{"compound": "clean hexagonal La₂O₃(0001)", "system": "surface O atom (bonded to 3 La, and to Si of the adsorbate; 0.5 Å above the adsorbate-free surface's top heavy atom) beside reacted SiH2Cl2 (split into ClH2Si (on La and O) and Cl (on La)), θ = 0.83 nm⁻²", "method": "r²SCAN+rVV10", "remark": "other products may be lower", "shortest bond length O-La [Å]": 2.55, "longest bond length O-La [Å]": 2.63, "bond length O-Si (to the adsorbate) [Å]": 1.63}